DFT results

| Formula | System | Method | Remark | Result |
|---|---|---|---|---|
| bare Ru(0001) surface | reaction HfCp(NMe2)3 → Hf(C5H5)(NMe2)2* + NMe2* (HfCp(NMe2)3 = (cyclopentadienyl)tris(dimethylamido)hafnium) at a full inhibitor layer of hexafluoroacetylacetone (enol) (bound by Hhfac → C5HO2F6* + ½ H2; 2.5 per nm²), 1.57 nm² cell, gas at 10 Pa | transition-state theory on r2SCAN+rVV10 | not checked against measurements; from a constrained structure, not a true saddle; the inhibitors move aside, over an unknown barrier; with estimated vibrations | log10(A / s⁻¹) for the reaction from the adsorbed state at 250 °C 8.4; log10 of the rate constant from the adsorbed state in s⁻¹ at 250 °C -16.1 |
| sinoite (disilicon dinitride oxide) | Zn dopant on a Si site, charge -1, spin 1/2, about C1 symmetry, nucleus: Si with 1 O at 1.62 Å and 3 N at 1.71 to 1.73 Å, 1.73 Å from the atom with the most spin, the higher in isotropic coupling's size of 2 such | HSE06 hybrid DFT | the isotropic part lacks core polarization | ²⁹Si Fermi contact term 29.8 MHz; ²⁹Si anisotropic hyperfine parameter b (with A∥ = a + 2b) -0.45 MHz |